| Compound | Symmetry | Case | Functional | Remark | Result |
|---|---|---|---|---|---|
| Ga2AlTe3 | C2/m | - | HSE06 | - | calculated smallest direct gap 1.96 eV |
| Pb3Ru3O10 | I4_1/amd | - | r2SCAN | - | net spin moment 0.0 Bohr magnetons per atom |
| Ba2Cu2ThSe5 | C2/m | elements: metals | HSE06 | another defect is cheaper | lowest antisite pair formation energy 1.51 eV |
| Li16Zn8Al16Se37S2 | P1 | - | HSE06 | - | calculated smallest direct gap 3.21 eV; bandgap calculated with spin–orbit coupling (SOC) 3.17 eV |
| RhIr2S4 | C2/m | - | r²SCAN+rVV10 | - | ΔE_f -0.5 eV/atom |
| Sc4GeS2 (130) | Cmcm | - | r2SCAN | on (130), next to Sc | r2SCAN H2* dissociation barrier 0.19 eV; E_ads(dissociated H2, adjacent fragments, r2SCAN) -0.93 eV; E_TS for H2 dissociation in r2SCAN -0.05 eV |
| Os2FeSb | Fm-3m | - | r2SCAN | - | site magnetic moment (max.) 3.39 μB; volume magnetization μ_0M 0.86 T; unsigned degree of spin polarisation at E_F 64 %; lowest energy among non-FM spin configurations, referenced to FM 32 meV per magnetic atom |
| Ba3In3Ge2TaO14 | P321 | - | HSE06 | - | calculated smallest direct gap 4.50 eV; bandgap calculated with spin–orbit coupling (SOC) 4.47 eV; calculated density 5.88 g/cm³; energy relative to competing phases 21 meV per atom |
| Ag2MgSn2Cl8 | Pnn2 | - | r²SCAN+rVV10 | - | net spin moment 0.0 Bohr magnetons per atom |
| TaVO5 | Pnma | (100) surface | r2SCAN | - | ionization potential (IP) 8.6 eV |
| Mn6Si2B | P-62m | - | r2SCAN | - | net spin moment 2.0 Bohr magnetons per atom |
| KScSeS | R3m | - | r²SCAN+rVV10 | - | modulus of rigidity (G) 33 GPa; Young's modulus (Y) 81 GPa |